First-principles data

amorphous phosphosilicate with a 1:8 phosphorus-to-silicon atom ratio (represented by Si₃₂P₄O₇₄), reaction P=O + HF → P(F)-OH of one molecule with one P=O bond, at one 1.45 Å bond picked as typical, with the attacked P bonded to O at 1.45, O at 1.57, O at 1.57 and O at 1.58 Å, and the double bond's O to 1 P, in the product | r2SCAN+rVV10 (remark: the glass is a bond-switching model) | Bader charge on the attacked P atom: 3.81 e | net Bader charge on the double-bond oxygen: -1.37 e | Bader charge q of the F from the incoming molecule: -0.82 e | Bader charge q(H) of the transferred atom: 0.65 e